Calculated properties

Q: What does G0W0 with the Bethe-Salpeter equation (from r2SCAN) give for K₄SeBr₂ in R-3m (remark: estimated for the indirect exciton, with the direct one at 3.78 eV)?
A: The calculated optical gap E_opt from G_0W_0 plus the Bethe-Salpeter equation is 3.68 eV.

Task: estimate the r2SCAN meta-GGA result for barium manganese copper arsenide (BaMn₃CuAs₃) in Cmmm.
Answer: crystal density 5.89 g cm⁻³, signed distance to the hull of all other phases (positive above) 47 meV per atom and atomisation energy per atom 3.71 eV/atom

Q: What does r2SCAN meta-GGA give for LuBeGe in P63/mmc?
A: The compression modulus is 100 GPa.

Task: estimate the HSEsol result for thallium gold selenide (TlAu₃Se₂) in P-3m1.
Answer: magnetic moment per atom 0.00 μB/atom

Task: estimate the DFT (PBE) result for yttrium magnesium sulfide (Y₂Mg₆S₉) in P-31m.
Answer: crystal density 2.97 g cm⁻³, signed distance to the hull of all other phases (positive above) 21 meV per atom and atomisation energy per atom 4.26 eV/atom

Q: What does r2SCAN+U give for LiMnGaF6 in P42nm (remark: the magnetic order is undecided)?
A: The magnetic moment per atom is 0.56 μB/atom.

Task: estimate the r2SCAN+U result for manganese fluoride (MnF₃) in P4/mbm.
Answer: maximum atomic magnetic moment μ_max 3.47 Bohr magnetons, μ_0M 0.83 T, unsigned degree of spin polarisation at E_F 100 % and E(lowest non-FM order) − E(FM) 47 meV per magnetic atom
Experiment gives MnF3 (monoclinic, C2/c) an ordered moment of 4 μB (for Mn, 4.2 K).

Q: What does r2SCAN+U give for calcium mercury iron oxide (Ca₂Hg₂FeO₅) in R3m?
A: The formation energy per atom is -1.93 eV/atom.